Calculations on Pd substituting for B (site 2 of 4) in B3Si (Imma) (1 in 24) with r2SCAN+rVV10 yield a substitution energy E_sub of 4.21 eV. Calculations on a (100) slab of SrTeF6 (C2/m) (13.4 Å thick film) with DFT (r2SCAN) yield a surface formation energy of 0.15 J/m^2. With hybrid DFT (HSE06), we obtain for a (110) slab of CaLaCuTe3 (calcium lanthanum copper telluride) (P2_1/m) (7.7 Å thick film) an average distance from each atom to its closest neighbor of 2.830 Å, a z_max − z_min of the slab's atomic positions of 6.697 Å and a shortest nearest-neighbor distance of 2.523 Å. Calculations on a (110) slab of TiPt2Cu intermetallic (P4/mmm) (4.6 Å thick film) with DFT-PBEsol yield a theoretical band-gap energy of 0.00 eV.